Calculated properties

amorphous InGaZnO4 with a low mass density of 5.24 g cm⁻³, O atom (bonded to 1 Ga and 2 Zn; 3.31 Å from the defect) at an O vacancy (charge +2; the missing O was bonded to 1 In and 2 Zn; nearest metals Zn at 2.2 Å, In at 2.4 Å, Zn at 3.0 Å, Ga at 3.1 Å and Ga at 3.2 Å) by r2SCAN (remark: not checked against measurements; a learned potential made the glass; without the cell's charged background, about 0.2 eV higher per unit of positive charge; with the core hole its sign may differ) => initial-state O 1s binding-energy shift (relative to its element's mean in the defect-free film) 0.80 eV, initial-state O 1s binding-energy shift (relative to the same atom without the defect) 0.75 eV